Computed values

orthorhombic CGe2Si in Pmm2 was studied in r²SCAN+D3(BJ)-ATM (remark: doubtful: the k-mesh, or the interpolation on it, may be too coarse), where its V/N equals 15.8 A^3/atom.